DFT results

Crystal & Symmetry & Theory & Result \\
\hline
LiSb3O4Br2 & Amm2 & r2SCAN shifted to the HSE06 gap & RI at 589 nm (along a) 2.53; RI at 589 nm (along b) 2.54; refractive index nc at 589 nm 2.37 \\
BiCr(PO4)2 & P-3m1 & r2SCAN+U shifted to the HSE06 gap & refractive index at 589 nm (E ⊥ c) 1.91; refractive index nc at 589 nm 1.96 \\
silver copper vanadium selenide (AgCu2VSe4) & P-42m & r2SCAN shifted to the HSE06 gap & refractive index at 589 nm (E ⊥ c) 3.68; refractive index nc at 589 nm 3.33 \\
MgCr2Sb2(PO4)4 & P-1 & r2SCAN+U shifted to the HSE06 gap & n at 589 nm along the indicatrix axis 39° from the crystallographic c axis 1.73; refractive index n at 44° from [100] (λ = 589 nm) 1.79; refractive index n at 20° from [010] (λ = 589 nm) 1.81 \\
dysprosium zirconium oxide (Dy4Zr3O12) & P-1 & r2SCAN shifted to the HSE06 gap & n at 589 nm along the indicatrix axis 42° from the crystallographic c axis 2.00; refractive index n at 44° from [010] (λ = 589 nm) 2.03; refractive index n at 46° from [010] (λ = 589 nm) 2.04 \\
orthorhombic neodymium manganite & - & r2SCAN+U shifted to the HSE06 gap & RI at 589 nm (along a) 2.53; RI at 589 nm (along b) 2.39; refractive index nc at 589 nm 2.63 \\
bismuth plutonium chloride (BiPuCl6) & R-3 & r2SCAN+rVV10 shifted to the HSE06 gap & refractive index at 589 nm (E ⊥ c) 1.91; refractive index nc at 589 nm 1.92 \\
Eu(H2PO4)2·H2O & P-1 & r2SCAN+rVV10 shifted to the HSE06 gap & refractive index n at 33° from [010] (λ = 589 nm) 1.52; n at 589 nm along the indicatrix axis 45° from the crystallographic c axis 1.54; refractive index n at 40° from [100] (λ = 589 nm) 1.56 \\